[r2SCAN+rVV10] Ag2Se8Sn3 (C2/m, no. 12), (1 1 0) facet, d_slab = 13.0 Å: surface energy σ = 0.19 J/m^2
[hybrid DFT (HSE06)] ordered Mg0.5Cd0.5S (Pmmn, no. 59), (0 1 0) facet, d_slab = 7.9 Å: calculated Eg = 2.16 eV
[DFT (PBEsol)] MnSi2Y2 (C2/m, no. 12), neutral Si-on-Mn antisite, cell size N_atoms = 30: average DOS within approximately ±0.4 eV of the Fermi level = 0.686 states/eV per atom, spin polarisation in the vicinity of the Fermi level = -5.99 %, total spin moment per cell = 3.295 Bohr magnetons, maximum atom-resolved spin moment = 2.494 Bohr magnetons
[hybrid DFT (HSE06)] InPRb (C2/m, no. 12), (0 1 0) facet, d_slab = 6.2 Å: surface energy σ = 0.46 J/m^2
[hybrid DFT (HSE06)] AlAs2Ga5P4 (Cm, no. 8), (0 1 0) facet, d_slab = 5.8 Å: surface energy σ = 0.80 J/m^2
[N12-SX] CaAuSb, (10-10) film, about 8 Å thick, with Ag for the outermost Au: calculated lowest direct bandgap = 0.467 eV
[DFT (LDA)] Ba4Cu3O6Se (Im-3m, no. 229), neutral vacancy on the O sublattice, 28-atom supercell, elemental reference states: energy of formation = 3.03 eV
[GAM] O2SYb2 (P-3m1, no. 164), neutral vacancy on the O sublattice, 30-atom supercell, elemental reference states (remark: doubtful: it includes the strain energy of another functional's geometry): energy of formation = 7.35 eV
[HISS] TaTe8V3 (P-6m2, no. 187), Sb-for-Te substitution (site 4 of 4), 1 in every 24 substituted (remark: doubtful: the cells may be in different spin or electronic states, so their differences needn't come from the stated change): total spin moment per cell = 12.07 Bohr magnetons, maximum atom-resolved spin moment = 2.389 Bohr magnetons
[SevenNet-0 (machine-learned potential)] ordered MgSn0.5Si0.5N2 (P2221, no. 17), neutral vacancy on the Sn sublattice, 32-atom supercell, elemental reference states: energy of formation = 7.17 eV
[r2SCAN+SOC] AgAl5 (P-3m1, no. 164): average DOS within approximately ±0.2 eV of the Fermi level = 0.361 states/eV per atom
[DFT (PBEsol)] GeMn4S8 (R-3m, no. 166): average DOS within approximately ±0.4 eV of the Fermi level = 0.488 states/eV per atom, spin polarisation in the vicinity of the Fermi level = -46.51 %, maximum atom-resolved spin moment = 3.084 Bohr magnetons